Computed values

With HSE06, we obtain for boron on the indium site in zinc blende InP [F-43m] (chemical potentials referenced to the elemental phases) (remark: not checked against measurements) a formation energy with Fermi level in mid gap of 1.75 eV, a most stable charge with Fermi level in mid gap of 0.00 e and a formation energy with Fermi level at valence band top (charge 0) of 1.75 eV.

Calculations on hydrogen on the selenium site in wurtzite CdSe (chemical potentials referenced to the elemental phases) with rev-vdW-DF2 with HSE06 band edges (remark: not checked against measurements) yield a formation energy with Fermi level in mid gap of 2.08 eV and a most stable charge with Fermi level in mid gap of 1 e.